crystal  symmetry  system  functional  calculated band gap [eV]
W3Se4Te2  P3m1, #156  on the lattice of Pt3Se4Te2  optB88-vdW  0.00